First-principles data

A missing Si atom in Si2N2O (Cmc21, No. 36) was studied in r2SCAN meta-GGA (remark: a lower state of v_Si(+1) may be missing; v_Si can rearrange into a lower defect), where its (1+/0) defect level above the top of the valence band equals 0.60 eV. Substitutional F on the Se site in AgMg2InSe4 (I-42m, No. 121) was studied in r2SCAN+rVV10 with HSE06 band edges, where its number of unpaired electrons in the +1 charge state equals 0.00, its number of unpaired electrons in the 0 charge state equals 1 and its number of unpaired electrons in the -1 charge state equals 0.00. The (010) surface of Ca2HfO4 (Pbam) (ending in O over Ca, from the bulk band edges) was studied in r2SCAN meta-GGA, where its ionization potential equals 4.99 eV. Within r2SCAN meta-GGA, AgCu2AsS4 (I-42m, No. 121) is found to have a distance between the nearest arsenic and sulfur atoms of 2.23 Å, a distance between the nearest copper and sulfur atoms of 2.29 Å and a distance between the nearest silver and sulfur atoms of 2.54 Å.